Simulation summary

With PBEsol, we obtain for rhombohedral AlInO3 (R3c, No. 161) (+1% biaxial strain parallel to (0001)) a volume of 10 Å³/atom.
Calculations on tetragonal CoGaNiTi (P4mm, No. 99) (constrained to the TiCoNiAl lattice) with PBE yield a Drude plasma energy (along c) of 3.176 eV, a resistivity times mean free path, ρλ (mean over directions) of 12.23 10⁻¹⁶ Ω m², a resistivity times mean free path, ρλ (in the basal plane) of 11.25 10⁻¹⁶ Ω m² and a resistivity times mean free path, ρλ (along c) of 14.79 10⁻¹⁶ Ω m².
With PBEsol, we obtain for a sheet of MoS2 a mean electron mass of 0.45 m_e.
Calculations on tetragonal scandium orthotantalate (P-4m2, No. 115) with B3LYP yield a computed band gap of 4.5 eV.